First-principles data

formula, space group, functional, modulus of rigidity (G) [GPa], modulus of elasticity [GPa]
Ta4GaSi, #125, r²SCAN, 131, 328
SrAg2GeTe4, #23, r2SCAN+rVV10, 13, 34
Sc4GeS3, #139, r²SCAN, 66, 163
Tb2Co2Al, Immm, r²SCAN, 29, 79